When CuSnSeF (P4/nmm, no. 129) is calculated with HSE06+SOC, the intrinsic carrier concentration at 600 K is 9.5e+14 per cm³ and the intrinsic carrier concentration at 900 K is 9.8e+16 per cm³.
When ReP3 (Pnma, no. 62) is calculated with HSE06+SOC, the intrinsic carrier concentration at 300 K is 4.8e+15 per cm³, the intrinsic carrier concentration at 600 K is 9.1e+17 per cm³ and the intrinsic carrier concentration at 900 K is 8.8e+18 per cm³.